Simulation summary

* Ba2O5Y2 in No. 46: r2SCAN cell volume per atom 19 Å3/atom